DFT results

| compound | functional | remark | ΔE(terrace → step foot) [eV] |
|---|---|---|---|
| single Au adatom at an A step (with a square microfacet) of Rh(111) | PBEsol | - | -0.810 |
| single Cu adatom at an A step (with a square microfacet) of Au(111) | PBEsol | - | -0.774 |
| single palladium adatom at a close-packed step of Nb(110) | r2SCAN+rVV10 | the program warned about an electronic state; the slab's magnetism may be an artefact | -0.476 |